DFT results

At the HISS level, a free-standing 2D crystal of Hf4ZrS4Se6 [Cm] (2 layers) shows a calculated bandgap energy of 1.72 eV.
According to PBEsol, an YbCuSb2(101) slab [P4/nmm] (11.7 Å film) has a calculated bandgap energy of 0.00 eV.
At the HISS level, a (10-10)-oriented film of MgZrAl (about 14 Å thick (on the ordered crystal's own axes), with Si for the outermost Al) shows a calculated bandgap energy of 0.00 eV.
According to PBEsol, the (110) surface of MgZrPdCu [F-43m] (6.8 Å film) has a calculated bandgap energy of 0.00 eV.
According to HSE06, a Fe5Pt2PdNi2(110) slab [P4/mmm] (7.4 Å film) has a calculated bandgap energy of 0.00 eV.
According to AM05, CuFeCoSn2 [Pmma] has a calculated bandgap energy of 0.00 eV.
At the LDA level, ZnInNO [Pmc2_1] shows a calculated bandgap energy of 0.00 eV.
At the PBEsol level, a Ba5AuAg4(110) slab [P4/mmm] (5.6 Å film) shows a calculated bandgap energy of 0.00 eV.
According to HSE06, a Sc2MoMn(110) slab [P4mm] (8.5 Å film) has a calculated bandgap energy of 0.00 eV.
At the HSE06 level, a Ni2CuIn(100) slab [I-4m2] (9.3 Å film) shows a calculated bandgap energy of 0.00 eV.
According to HSE06, the (110) surface of MnFe2PdNi2 [P4mm] (5.5 Å film) has a calculated bandgap energy of 0.00 eV.
At the HSE06 level, In6Ga4AsP5Sb4 [C2] shows a calculated bandgap energy of 0.55 eV.